Calculated properties

binary-encounter-Bethe (BEB) theory on Hartree-Fock orbitals with an ωB97M-V threshold gives gaseous SbF3 (name: antimony trifluoride) (remark: this method missed its lab check) a peak total electron-impact ionization cross section of 5.97 Å².

r2SCAN with HSE06 band edges gives Sr incorporated on the Si sublattice in zirconium silicate in I4$_{1}$/amd (each chemical potential set to the energy per atom of the pure element) (remark: not converged with the cell's size; not checked against measurements) a formation energy with Fermi level in mid gap of 6.91 eV and a most stable charge with Fermi level in mid gap of -2 e.

RPBE on r2SCAN geometries predicts that beryllium impurity atoms dissolved in molybdenum monocarbide in P-6m2 (chemical-potential range limited by precipitation of the pure elements or by vacancies forming spontaneously, without other compounds as competing phases) (remark: the same calculation in r2SCAN missed its lab check) has an equilibrium activation energy of diffusion by Mo vacancies, from its most stable site (Mo-rich) of 11.02 eV, an equilibrium activation energy of diffusion by C vacancies, from its most stable site (Mo-rich) of 5.44 eV, an equilibrium activation energy of diffusion by Mo vacancies, from its most stable site (C-rich) of 10.28 eV and an equilibrium activation energy of diffusion by C vacancies, from its most stable site (C-rich) of 6.17 eV.

DLPNO-CCSD(T)/CBS//B3LYP-D4 plus ωB97M-V/SMD solvation gives the aqueous reaction S(O)2(OH)(OOH) + H15FOSi10 (SMILES O[Si]1(F)[SiH]2[SiH2][SiH]3[SiH2][SiH]([SiH2]2)[SiH2][SiH]1[SiH2]3) → H2SO4 + H15FO2Si10 (SMILES O[Si]1(F)O[SiH]2[SiH2][SiH]3[SiH2][SiH]([SiH2]2)[SiH2][SiH]1[SiH2]3) (1 M undissociated species in pure water, implicit solvent only) (remark: checked against only a few measurements) a Gibbs energy of reaction at 25 °C of -543.9 kJ/mol.

PBEsol gives Pca2₁ Hf$_{0.5}$Zr$_{0.5}$O$_{2}$:C (1.56% anion-site substitution, 1.56% of O sites vacant for charge compensation) (relaxed lattice parameters and positions (zero stress), one Hf$_{16}$Zr$_{16}$CO$_{62}$ SQS, no configurational averaging) (remark: not checked against measurements) a mean optical permittivity of 5.48.

harmonic transition-state theory on r2SCAN+rVV10//rev-vdW-DF2 predicts that the reaction Cu(cod)* → Cu(cyclo[CCH2CH2CHCHCH2CH2CH])* + H* on Al/Cu-terminated θ-CuAl2(101) (cod: 1,5-cyclooctadiene) (remark: the same calculation in rev-vdW-DF2 missed its lab check on barriers) has a log10 of the forward rate constant in s⁻¹ (200 °C) of 2.9, a log10 of the forward rate constant in s⁻¹ (300 °C) of 4.6, a log10 of the forward rate constant in s⁻¹ (400 °C) of 5.8 and a log10 of the backward rate constant in s⁻¹ (300 °C, per site at unit coverages) of 2.9.

r2SCAN+rVV10//rev-vdW-DF2 gives SiCl4 adsorbed on Co/Si-terminated CoSi(100) precovered with 1.9 (Cp) per nm² (1.56 nm² cell) (remark: the same calculation in rev-vdW-DF2 missed its lab check on clean surfaces; the slab's lower magnetic state isn't used; the clean surface's cell may differ in width) a change in adsorption energy from the clean surface (positive if weaker) of -0.04 eV.

rev-vdW-DF2 gives the band of the O-H stretch of hydrogen-bonded OH bonded to two Al and Ru (the lower in wavenumber of 2 such; one mode per cell) at the reacting site after the step O-H* + Ru(EtCp)2 → O-Ru(EtCp)* + EtCpH on OH-terminated α-Al$_{2}$O$_{3}$(0001) with 15.3 bridging OH nm⁻² (1.4 nm² supercell) (remark: the product may have lower forms) a mean length of the stretching bonds of 0.991 Å.

harmonic transition-state theory on RPBE//rev-vdW-DF2 predicts that SiH$_{2}$I$_{2}$* → SiH$_{2}$I* + I* on CoSi$_{2}$(111), Si-terminated, 1.3 iPr-amd nm⁻² precoverage (1.49 nm² cell, iPr-amd: N,N'-diisopropylacetamidinate) (remark: the reactant is unbound in this method, so this means little) has a log10 of the forward rate constant in s⁻¹ (200 °C) of -3.3, a log10 of the forward rate constant in s⁻¹ (300 °C) of -0.6 and a log10 of the forward rate constant in s⁻¹ (400 °C) of 1.2.

rev-vdW-DF2 predicts that atomic I adsorbed on Si-terminated NbSi2(10-12) precovered with 7.8 F per nm² (1.53 nm² cell) (remark: the surface itself rearranges; the layer has a lower arrangement that the search missed) has a shortest bond from adsorbate I to surface Si of 2.58 Å and a shortest bond from adsorbate I to surface Nb of 3.01 Å.

PBEsol predicts that diffusion of the pair of substitutional Cu and a vacancy on Al sites in bulk CsCl-type RhAl (remark: not checked against measurements) has a migration barrier of 2.51 eV.

G0W0@ωB97X-D3(BJ)//ωB97X-D3(BJ) gives gaseous As(NMe2)2 (name: bis(dimethylamido)arsenic) (remark: not checked against measurements) a binding energy of occupied level 7 (counted from the highest, with levels of like energy grouped) of 11.1 eV, a binding energy of occupied level 8 (counted from the highest, with levels of like energy grouped) of 12.0 eV, a binding energy of occupied level 9 (counted from the highest, with levels of like energy grouped) of 13.1 eV, a binding energy of occupied level 10 (counted from the highest, with levels of like energy grouped) of 13.9 eV, a binding energy of occupied level 11 (counted from the highest, with levels of like energy grouped) of 14.4 eV and a binding energy of occupied level 12 (counted from the highest, with levels of like energy grouped) of 14.8 eV.